Simulation summary

crystal	case	method	remark	result
Mo(NH)(OH)* dissociation to Mo(OH)N* and H* on the Mo/N termination of β-Mo2N(001)	-	r2SCAN+rVV10//rev-vdW-DF2	this method puts whole depositions too far uphill	reaction energy with each species adsorbed separately 0.21 eV
the reaction AlH(N(CH3)2)2* → Al(N(CH3)2)2* + H* on Al-terminated RuAl(100)	-	rev-vdW-DF2	this method puts whole depositions too far uphill	reaction energy with each species adsorbed separately 0.97 eV
Cu2O(100) with 5.6 bridging OH per nm² (a model of copper's native oxide)	reaction OH* + BuSH → SBu* + H2O (BuSH = butanethiol), 1.43 nm² cell	rev-vdW-DF2//r2SCAN+rVV10	not checked against measurements; the gaseous product is hardly bound there	ΔEr for forming the adsorbed products from the non-interacting reactants -0.59 eV
low-k organosilicate glass (SiCOH) with a 2:3 CH3:Si ratio (Si27C18O45H54 supercell)	reaction Si-CH3 + HBr → Si-Br + CH4 of one molecule with one Si-CH3 bond, at one 1.83 Å bond picked for a low transition state, with the attacked Si bonded to 3 O and 1 C, and the leaving C to 3 H and 1 Si at angles of 110°, 110° and 113° to the bond	PBE0-D3(BJ) on r2SCAN+rVV10 geometries	the same calculation in r2SCAN+rVV10 missed its lab check on reaction energies; the glass is a bond-switching model	energy change on reaction (starting from the free gas and the empty glass, by-product lost to the gas phase, negative if energetically favoured) -0.96 eV